Simulation summary

Formula & Space group & Case & Functional & Remark & Result \\
\hline
Si-N cleavage in SiH$_3$-NHSiH$_3$ (cluster model of H-rich nitride or polysilazane, etchant: OH⁻, solvent: water) & - & 3 further explicit waters, etchant at 1 mol/L, an alternative to the lowest path found, associative path & r2SCAN-D4/SMD//B3LYP-D4 & this method missed its lab check; the vibrations don't confirm a saddle; ωB97M-V's Si-N barriers are far below those from measured etch rates & ΔG‡(25 °C, largest rise from reactants or any earlier minimum) 41.7 kJ mol⁻¹ \\
amorphous layers of HfO$_2$ and SiO$_2$ between TiN(001) contacts with 1.7 × 10¹⁴ cm⁻² of additional oxygen & - & Si atom (bonded to 5 O at 1.63 to 1.81 Å; bonded to the added O; 3.8 Å into the amorphous SiO2 from the electrode's outer plane) at interstitial O (2.0 Å into the amorphous SiO2 from the electrode's outer plane) in a stack & r2SCAN & one small model of the interface & ground-state Bader charge of Si 3.36 e; change in the atom's electron count on creating its core hole, for bands within about 1 eV of the Fermi level 0.00 \\
low-density amorphous structure of InGaZnO$_4$ at 5.24 grams per cubic centimetre & - & O atom (bonded to 2 In and 1 Ga; 3.81 Å from the defect) at an O vacancy holding one H (charge +1; as H on metal; the missing O was bonded to 1 In, 1 Ga and 1 Zn; nearest metals In at 2.1 Å, Zn at 2.4 Å, Ga at 3.3 Å, In at 3.5 Å and Zn at 3.7 Å) & HSE06 on r2SCAN geometries & such values missed their lab check; a learned potential made the glass; includes a lasting rearrangement of the glass & ¹⁷O quadrupolar coupling constant C_Q 4.66 MHz \\
RuAl & Pm-3m & step along [1-10] on the (110) surface, unreconstructed, one layer high, from the vicinal (3 3 -1) surface with terraces 8.9 Å wide, second lowest-energy edge termination in PBEsol at midway chemical potentials, whose least coordinated atom is Ru with 7 neighbours, with 0.5 fewer Al atoms per period than the crystal and its terraces would have & r2SCAN+rVV10 on rescaled PBEsol geometries & this method missed its lab check; run without spin, though a magnetic state lies lower & step-edge formation energy per repeat (Δμ at the centre of the window between the elemental limits) 1646 meV; step formation energy β per unit length (chemical potentials halfway between the elemental limits) 390.4 meV/Å; step energy per repeat unit under Ru-rich conditions (Δμ_Ru = 0 relative to elemental Ru) 1296 meV; step energy per repeat unit under Al-rich conditions (Δμ_Al = 0 relative to elemental Al) 1996 meV \\
In-Ga-Zn oxide (amorphous, 2:1:1 metal atomic ratio) & - & O atom (bonded to 1 In, 1 Ga and 2 Zn; 2.95 Å from the defect) at an O vacancy holding one H (charge -1; as H on metal; the missing O was bonded to 3 In and 1 Zn; nearest metals Zn at 1.9 Å, In at 2.2 Å, In at 2.2 Å, In at 2.8 Å and Zn at 3.5 Å) & HSE06 on r2SCAN geometries & such values missed their lab check; a learned potential made the glass; it may ionize in a larger cell; metals trap two of the electrons, and in HSE06 such forms are almost never as stable as charge +1 & ¹⁷O quadrupolar coupling constant C_Q 2.81 MHz \\
gaseous GeMeBr3 & - & name: tribromo(methyl)germane & CCSD(T)//ωB97X-D3(BJ) & not checked against measurements & vertical ionization energy 10.56 eV; adiabatic ionisation energy 10.02 eV; vertical first electron affinity 0.27 eV; adiabatic EA 1.51 eV; vertical detachment energy of the anion 2.94 eV \\
F on O's site in amorphous In-Zn oxide (In:Zn = 1:3) & - & at an O site originally bonded to Zn at 1.95 Å, Zn at 2.00 Å, Zn at 2.03 Å, In at 2.05 Å, Fermi level at the conduction band minimum, against ½F2 and ½O2 & HSE06 (relaxed in HSE06) & a learned potential made the glass; not checked against measurements; one site in one model; includes a lasting rearrangement of the glass & formation energy of the defect in the -1 charge state 2.02 eV \\
intermetallic Al$_2$Sc & Fd$\bar{3}$m, cubic & point defect $\mathrm{Sc_{Al}}$ & RPBE + dilute-defect thermodynamics & not checked against measurements & effective energy of formation of the defect at low temperature, stoichiometric crystal 1.39 eV \\
hydroxylated MgO(111), with 13.1 bridging OH per nm² & - & band of the bend of OH bonded to Hf and three Mg (the lower in wavenumber of 2 such; one mode per cell) at the reacting site after the step O-H* + HfCl4 → O-HfCl3* + HCl, 0.9 nm² cell & PBEsol & such values missed their lab check in r2SCAN+rVV10; the product may have lower forms & harmonic frequency ω 795 1/cm \\
β-silicon nitride & - & $\mathrm{O_{i}}$-$\mathrm{Al_{Si}}$ complex, charge -1, atom: N with 1 O at 1.51 Å, 2 Si at 1.74 Å and 1 Al at 1.95 Å, 1.5 Å from the defect & r2SCAN ΔSCF & such values missed their lab check & N 1s binding energy shift with respect to the corresponding site in the pristine bulk 1.13 eV; ΔE$_B$(N 1s) relative to the perfect-crystal N site average 1.23 eV; initial-state N 1s binding-energy shift with respect to the corresponding site in the pristine crystal 1.13 eV; final-state term of the N 1s CLS (referenced to the equivalent site in the defect-free bulk) 0.00 eV \\
alpha-aluminum oxide & R$\bar{3}$c, rhombohedral & point defect $\mathrm{Zn_{Al}}$, charge 0, spin 1/2, about C1 symmetry, nucleus: O with 3 Al at 1.83 to 1.92 Å and 1 Zn at 1.94 Å, 2.71 Å from the atom with the most spin & PBEsol on HSE06 geometries & not a gapped ground state in this method & ¹⁷O A$_{iso}$ -6.16 MHz; anisotropic part b of the ¹⁷O hyperfine interaction (A∥ = a$_{iso}$ + 2b) -10.9 MHz; C$_Q$(¹⁷O) 2.47 MHz; spin density integrated over the atom's Voronoi cell 0.066 electrons \\
the gas-phase reaction GeMe3Cl → GeMe2Cl + Me & - & - & a collision-limit estimate on CCSD(T)//PBE0-D3(BJ) & not checked against measurements & maximum possible log10 k∞ at 200 °C, k∞ in s⁻¹ -18.5; maximum possible log10 k∞ at 300 °C, k∞ in s⁻¹ -12.0; maximum possible log10 k∞ at 400 °C, k∞ in s⁻¹ -7.4 \\
amorphous SiO2 of low density & - & reaction Si-O + HF → Si-F + H-O of one molecule with one Si-O bond, at one 1.61 Å bond picked as typical, with the attacked Si bonded to 4 O, and the leaving O to 2 Si at an angle of 146° to the bond & PBE0-D3(BJ) on r2SCAN+rVV10 geometries & the glass is a bond-switching model; the attacked bond doesn't fully break & computed Γ-point band gap of the cell at the transition state 8.26 eV; computed supercell band gap at Γ in the product state 8.13 eV \\
clean Si$_{0.5}$Ge$_{0.5}$(100)-p(2×2) with buckled dimers and adsorbed NO & - & coverage 0.82 per nm², reacted: split into N (on Ge and Si) and O (on Ge and Si), 1 N-O bond opened & HSE06-D3//r2SCAN+rVV10 & the same calculation in r2SCAN+rVV10 missed its lab check; one random arrangement of the alloy; other products may be lower & E$_{ads}$ for reactive adsorption from the gas phase (negative if exothermic) -4.03 eV \\
fluorinated wurtzite ZnO(10-10), with 11.9 F per nm² & - & surface Zn atom (bonded to 3 O and F; 2.6 Å below the surface's top heavy atom; one of 4 alike) & HSE06 ΔSCF on r2SCAN+rVV10 geometries & its lab check passed, but had no case like this; the surface is metastable, as it has a lower form; its calibration, in a metal, may not carry over & Zn 2p3/2 core ionization energy (vacuum-level reference, calibrated using one measured peak) 1028.15 eV \\
isolated Se⁰–Os⁰ atom pair & - & lowest electronic state found & scalar-relativistic r2SCAN & - & HOMO energy at 0.35 Å -3.72 eV; HOMO energy at 0.4 Å -4.35 eV; HOMO energy at 0.45 Å -4.27 eV; HOMO energy at 0.5 Å -4.45 eV; HOMO energy at 0.6 Å -4.24 eV; HOMO energy at 0.7 Å -4.38 eV \\